Crystal & Space group & System & Functional & Remark & E$_{surf}$ [J m-2] \\
\hline
Fe8Al & R-3 & (22-43) surface & r2SCAN meta-GGA & - & 2.37 \\
AcPdSi(20$\bar{2}$3) surface & P6$_3$/mmc & - & r2SCAN meta-GGA & - & 1.09 \\
Mn$_{15}$Ni$_{16}$Ru(110) surface & Fm$\bar{3}$m & - & r2SCAN meta-GGA & - & 1.99 \\
Gd$_8$Ga$_7$BO$_{24}$(01$\bar{1}$) surface & P$\bar{1}$ & - & r2SCAN meta-GGA & perhaps lowered by a distortion & 1.18 \\
Ag$_{16}$Cd$_8$GeSi$_7$S$_{32}$(110) surface & Cm & - & r2SCAN meta-GGA & - & 0.28 \\
Ti₂MnZnO₆ & R3, no. 146 & (0001) face & r2SCAN meta-GGA & - & 0.81 \\
Bi$_2$NiO$_6$(101) surface & P4$_2$/mnm & - & r2SCAN+U & may be polar & 1.10 \\
2H-AuAlO2 & P63/mmc & (21-30) surface & r2SCAN+U+rVV10 & - & 1.58 \\
Sc$_2$MnFe$_3$(12$\bar{3}$2) surface & R$\bar{3}$m & - & r2SCAN meta-GGA & - & 2.00 \\
pentaniobium trisilicide(102) surface & I4/mcm & - & DFT (PBEsol) & - & 2.69 \\
Zn$_2$Ni$_3$SbO$_8$(100) surface & P4$_3$32 & - & r2SCAN meta-GGA & may be polar & 1.33 \\
BaRhZn$_3$(101) surface & Imma & - & r2SCAN+rVV10 & - & 0.97 \\